According to CCSD(T)//PBE0-D3(BJ), the gas-phase reaction Cu(acac) → Cu + acac (acac: acetylacetonato) (remark: not checked against measurements; the program warned about an electronic state) has a ΔH_diss(298 K) of the bond of 353.7 kJ mol⁻¹. According to CCSD(T)//PBE0-D3(BJ), the gas-phase reaction In(OAc) → In + OAc (remark: not checked against measurements; spin-orbit coupling is treated only roughly; the program warned about an electronic state) has a ΔH_diss(298 K) of the bond of 427.8 kJ mol⁻¹.